First-principles data

At the r2SCAN+U level, CsK2TiF6 in P21/c shows a F 2p orbital occupancy per atom of 5.7 and a VBM-referenced center of mass of the occupied F 2p partial DOS of -5.49 eV.